Computed values

Compound	Theory	Remark	Barrier height ΦBn [eV]	Barrier height ΦBp [eV]
film of face-centered cubic Pt(100) on tetragonal MgSiAs2(001)	r2SCAN+rVV10 with HSE06 band edges	this method failed a lab check: a barrier's change between two metals on one substrate	1.10	0.659